According to AM05, SiGe (Imm2) has a mean atomic volume of 21.7 Å³/atom.